Computed values

Compound; Theory; Remark; DOS within ~0.4 eV of E_F [states/eV per atom]; Near-E_F spin polarization [%]; Largest local spin magnetic moment μ_spin [Bohr magnetons]
ilmenite MnCoO3; LDA; not the ground state; 0.849; -44.33; 2.537